- Nb2Na2Se3S [No. 156], (11-20) surface plane, 5.2 Å thin film: HISS calculated band gap 1.0 eV
- Ir2NiGe4, (001) film, about 11 Å thick (on the ordered crystal's own axes), with Pt for the outermost Ir: HISS calculated band gap 0.0 eV
- AgZr5 [No. 123], (101) surface plane, 12.2 Å thin film: r2SCAN calculated band gap 0.0 eV
- Pb3S2Se [No. 15], (010) surface plane, 19.0 Å thin film: sX-LDA calculated band gap 0.3 eV
- SnGaBaSb3 [No. 11]: HSE06 calculated band gap 0.0 eV
- CuY3Mg3Ge2 [No. 189], (10-10) surface plane, 18.6 Å thin film: r2SCAN calculated band gap 0.0 eV
- PuOs2Si2 [I4/mmm]: HSE06 calculated band gap 0.0 eV
- Si-III, (110) surface plane, H-passivated thin film, t = 9.3 Å: HSE06 calculated band gap 1.0 eV [experiment: bulk Si (BC8, Ia-3): band gap 0.03 eV (direct)]